First-principles data

crystal & space group & system & functional & remark & mean phonon-defect scattering rate (2 THz) [ns⁻¹] & mean phonon-defect scattering rate (3 THz) [ns⁻¹] & mean phonon-defect scattering rate (4 THz) [ns⁻¹] & mean phonon-defect scattering rate (6 THz) [ns⁻¹] & mean phonon-defect scattering rate (8 THz) [ns⁻¹] & mean phonon-defect scattering rate (12 THz) [ns⁻¹] \\
\hline
3C-SiC & F-43m & Ir on C's site, charge +1, no free-carrier scattering, 1e20 defects/cm³ & HSE06 (partly with r²SCAN force constants) + T-matrix and Boltzmann transport & the same calculation in r2SCAN missed its lab check on dopants that give free carriers; the defect's scattering is probably a little low; from a small supercell, whose images affect the defect strongly & 14 & 480 & 38 & 37 & 110 & 110 \\